First-principles data

Calculations on WS2, doped with 10^20.6 cm⁻³ Nb, grown at 1100 °C with anion share 1 with HSE06 defect energies with mass action (remark: in holes, at the solubility limit) yield a log₁₀ of the upper limit on doping in cm⁻³ of 20.50.
With our DFT code (r²SCAN), we obtain for a crystal of GaSb grown at anion share 0 and a temperature of 520 °C, with germanium doping of 10^19.65 per cm³ (remark: in holes, at the solubility limit) a log₁₀ of the upper limit on doping in cm⁻³ of 20.61.
With our DFT code (r²SCAN), we obtain for Ga-doped (10^20.11 cm⁻³) SiGe with x_Ge = 8% and a growth temperature of 800 °C (remark: in holes, at the solubility limit) a log₁₀ of the upper limit on doping in cm⁻³ of 20.03.
With HSE06 defect energies in mass action, we obtain for a 4H-SiC crystal grown at 1700 °C (anion share 1) with Al incorporated at 10^18.65 cm⁻³ (remark: in holes, at the solubility limit) a log₁₀ of the upper limit on doping in cm⁻³ of 18.47.
With VASP (PBEsol with hybrid band edges), we obtain for a crystal of SnSe grown at anion share 1 and a temperature of 350 °C, with potassium doping of 10^19.05 per cm³ (remark: in holes, at the solubility limit) a log₁₀ of the upper limit on doping in cm⁻³ of 18.72.
Calculations on a solid solution of 10 mol% SnSe in SnS, Li-doped at a level of 10^19.42 cm⁻³, grown under hydrogen (10^−1.5 bar, 200 °C, anion share 1) and thermally annealed at 200 °C with our DFT code (r²SCAN) (remark: hydrogen from H2 or its compound with the anion, whichever gives it the lower chemical potential; in holes, at the solubility limit) yield a log₁₀ of the upper limit on doping in cm⁻³ of 19.83.
Calculations on GaAs with 40% GaSb, doped with 10^18.85 cm⁻³ Be, grown at 650 °C with anion share 0.5 with VASP (PBEsol with hybrid band edges) (remark: in holes, at the solubility limit) yield a log₁₀ of the upper limit on doping in cm⁻³ of 19.74.
Calculations on GaSb grown in a hydrogen ambient (10^−3 bar, 675 °C, anion share 0.85) with Zn at a doping level of 10^20.03 cm⁻³ and given a post-growth anneal at 400 °C with our DFT code (r²SCAN) (remark: in holes, at the solubility limit) yield a log₁₀ of the upper limit on doping in cm⁻³ of 20.79.
Calculations on germanium (dopant: gallium, concentration: 10^20.3 atoms/cm³, growth temperature: 700 °C) with VASP (PBEsol with hybrid band edges) (remark: in holes, at the solubility limit) yield a log₁₀ of the upper limit on doping in cm⁻³ of 20.49.
With VASP (PBEsol), we obtain for a crystal of ZnTe grown at anion share 0.28 and a temperature of 1000 °C, with arsenic doping of 10^17.9 per cm³ (remark: in holes, at the solubility limit) a log₁₀ of the upper limit on doping in cm⁻³ of 20.44.
With VASP (PBEsol), we obtain for a crystal of GaSb grown at anion share 0.8 and a temperature of 500 °C, with beryllium doping of 10^18.33 per cm³ (remark: in holes, at the solubility limit) a log₁₀ of the upper limit on doping in cm⁻³ of 20.32.
With our DFT code (r²SCAN), we obtain for a crystal of SnS grown at anion share 0.9 and a temperature of 600 °C, with sodium doping of 10^20.1 per cm³ (remark: in holes, at the solubility limit) a log₁₀ of the upper limit on doping in cm⁻³ of 20.63.